First-principles data

HSE06 on r2SCAN+rVV10 geometries run on polar Pca2₁ ZrO₂ containing La on 6.25% of cation sites together with compensating O-site vacancies on 1.56% of O sites, epitaxially strained to the (111) plane of the polar phase at -2% biaxial strain, in its own lowest-energy orientation, single Zr₃₀La₂O₆₃ SQS (remark: not checked against measurements) finished: energy relative to the polar Pca21 film = -0.7 meV per formula unit
r2SCAN+rVV10 run on polar Pca2₁ ZrO₂ containing Er on 6.25% of cation sites together with compensating O-site vacancies on 1.56% of O sites, epitaxially strained to the (111) plane of the polar phase at +2% biaxial strain, in its own lowest-energy orientation, single Zr₃₀Er₂O₆₃ SQS (remark: not checked against measurements) finished: energy relative to the polar Pca21 film = 0.0 meV per formula unit
r2SCAN run on polar orthorhombic (Pca21) Hf0.5Zr0.5O2 with Lu on 6.25% of the cation sites and compensating vacancies on 1.56% of the O sites, clamped to the polar phase's (001) plane at -2% biaxial strain, in its own lowest orientation, one quasi-random Hf15Zr15Lu2O63 cell (remark: not checked against measurements) finished: energy relative to the polar Pca21 film = -23.8 meV per formula unit